HSE06 run on ZrTeSe2 in #6 finished: complexity factor of the electrons in HSE06 = 4.9, electron mass in HSE06, in the lightest direction = 0.09 mₑ, electron mass in HSE06, in the heaviest direction = 2.64 mₑ, least vertical distance from the electrons' band to the next, near its edge, in HSE06 = 0.12 eV, assured complexity factor of the electrons in HSE06 = 4.9, assured density-of-states mass of the electrons in HSE06 = 0.72 mₑ
r2SCAN run on Cs4Rb2O in #139 finished: density = 2.34 g/cm³, energy above competing phases = 34 meV/atom, cohesive energy = 1.49 eV/atom, states at Fermi level = 0.44 per eV per atom
r2SCAN run on K2SrBeI4Br2 in Cmc21 finished: formation energy = -1.60 eV/atom
HSE06 run on Na5VS4 in #61 (remark: the magnetic order is undecided) finished: largest atomic moment = 1.70 μB, magnetisation = 0.10 T, lead of parallel spins over the best other order = 0.0 meV per magnetic atom